Calculated properties

At the HSE level, CaPd3Ge in P4mm shows a DOS near EF (about ±0.2 eV) of 0.216 states/eV per atom. According to GGA-PBEsol, Mg4Se3Te in R3m has a lowest zone-center optical phonon frequency (negative if imaginary) of 31.69 cm-1, an average ε∞ of 5.045 and a long-wavelength refractive index n∞ averaged over polarisation directions of 2.246. At the GAM level, Zn4SSe2Te in I-4 (remark: doubtful: it includes the strain energy of another functional's geometry) shows a ΔEf of -0.45 eV per atom. At the r²SCAN level, Ti₇MnGe₄ (titanium manganese germanide) in C2/m shows an atomic volume of 15.5 A^3/atom.